Calculated properties

CuV3O8 (P-1), at 600 K
functional: r2SCAN
lattice thermal conductivity κ<sub>L</sub> in the a direction: 4.0 W/m-K
b-direction phonon thermal conductivity k<sub>ph</sub>: 3.5 W/m-K
κ<sub>L</sub>,c: 2.8 W/m-K

rhombohedral CoPdF<sub>6</sub> (#148), evaluated at temperature T = 300 K
functional: r2SCAN+U
lattice thermal conductivity: 11 W/m-K
κ<sub>L</sub> (isotopically pure): 11 W/m-K
κ<sub>lat</sub> (grain size 100 nm): 7.3 W/m-K
phonon thermal diffusivity D<sub>ph</sub>: 3.7 mm²/s
C<sub>V</sub>: 2.82 MJ/(m³ K)
heat-capacity-weighted anharmonic phonon linewidth as a percentage of frequency: 2.1

orthorhombic K<sub>2</sub>AsH (#63)
functional: r2SCAN+rVV10
√⟨u²⟩ per Cartesian component for K at 298 K: 0.173 Å
√⟨u²⟩ per Cartesian component for As at 298 K: 0.160 Å
√⟨u²⟩ per Cartesian component for H at 298 K: 0.246 Å

orthorhombic Ga<sub>5</sub>P<sub>3</sub>Se<sub>2</sub>S (#25)
functional: r2SCAN
highest thickness-shear piezoelectric coupling K²: 1.0 %
maximum clamped-film piezoelectric constant e<sub>31</sub>,f: 0.17 C m⁻²
maximum energy harvesting figure of merit: 0.32 GPa

orthorhombic Ca<sub>2</sub>GaAlO<sub>5</sub> (#46), n-type conduction
functional: HSE06 with spin–orbit coupling
Seebeck coefficient at 600 K and a carrier concentration of 1e+18 cm⁻³: -480 μV K⁻¹
Seebeck coefficient at 600 K and a carrier concentration of 1e+19 cm⁻³: -285 μV K⁻¹
Seebeck coefficient at 600 K and a carrier concentration of 1e+20 cm⁻³: -115 μV K⁻¹

orthorhombic CuInS<sub>2</sub> (#33), n-type conduction
functional: HSE06 with spin–orbit coupling
Seebeck coefficient at 900 K and a carrier concentration of 1e+18 cm⁻³: -404 μV K⁻¹
Seebeck coefficient at 900 K and a carrier concentration of 1e+19 cm⁻³: -216 μV K⁻¹
Seebeck coefficient at 900 K and a carrier concentration of 1e+20 cm⁻³: -79 μV K⁻¹

orthorhombic YBi<sub>3</sub>V<sub>4</sub>O<sub>16</sub> (#21), n-type conduction
functional: HSE06 with spin–orbit coupling
Seebeck coefficient at 600 K and a carrier concentration of 1e+18 cm⁻³: -733 μV K⁻¹
Seebeck coefficient at 600 K and a carrier concentration of 1e+19 cm⁻³: -534 μV K⁻¹
Seebeck coefficient at 600 K and a carrier concentration of 1e+20 cm⁻³: -336 μV K⁻¹
Seebeck coefficient at 600 K and a carrier concentration of 1e+21 cm⁻³: -138 μV K⁻¹

hexagonal AgCoO<sub>2</sub> (#194), evaluated at temperature T = 600 K
functional: r2SCAN+U
lattice thermal conductivity κ<sub>L</sub> in the a direction: 41 W/m-K
b-direction phonon thermal conductivity k<sub>ph</sub>: 41 W/m-K
κ<sub>L</sub>,c: 20 W/m-K

La2PtO4 (Cmce)
functional: HSE06 with spin–orbit coupling
Seebeck coefficient at zero doping and 900 K with 1/τ(E) ∝ DOS(E): -952 μV K⁻¹

rhombohedral BiGa<sub>3</sub>(BO<sub>3</sub>)<sub>4</sub> (#155)
functional: r2SCAN
powder d<sub>eff</sub>: 2.53 pm/V
largest nonlinear optical coefficient d with fundamental and second harmonic polarised in the same direction: 3.67 pm/V
Miller δ: 0.127 pm/V

CdSiN2 (Pna21), at 600 K
functional: r2SCAN
intragrain lattice thermal conductivity along a for a grain size of 100 nm: 4.8 W/m-K
lattice contribution to the thermal conductivity along b within one grain of size 100 nm: 5.2 W/m-K
κ<sub>L</sub> along c in a single 100 nm grain: 5.4 W/m-K

ZnH4C4O4 (C2)
functional: r2SCAN
index of refraction (polarization at polar angle 36° from z, azimuth 180° from x): 1.510
refractive index for polarisation parallel to the b-axis: 1.545
index of refraction (polarization at polar angle 54° from z, azimuth 0° from x): 1.638